| formula | space group | case | functional | E_vac − E_CBM [eV] |
|---|---|---|---|---|
| PtS2 | Pbca | 2D form, 4 layers | HSE06 | 3.60 |
| CaPdSeO6 | P312 | (11-20) surface, 10.0 Å film | PBEsol | 5.93 |
| YSc2N3 | P21/m | (100) face, 11.3 Å film | mTASK | 0.53 |
| LiCl | - | (110) film, about 12 Å thick, with Cu for the outermost Li | r2SCAN | 3.61 |